compound & symmetry & theory & enthalpy of formation [eV atom⁻¹] \\
\hline
ScAuGa & P-62m & GGA-PBEsol & -0.79 \\